r²SCAN gives a (20-1) slab of triclinic Fe7Co4Ga (space group P-1, No. 2) a workfunction of 4.86 eV.
r²SCAN gives He_i in orthorhombic ZnGa (space group Cmcm, No. 63) (remark: for that concentration alone) an interstitial helium binding energy of -1.68 eV.